Calculated properties

* In3Ni5 (space group Cmmm): HSE06 volume 13.9 Å³/atom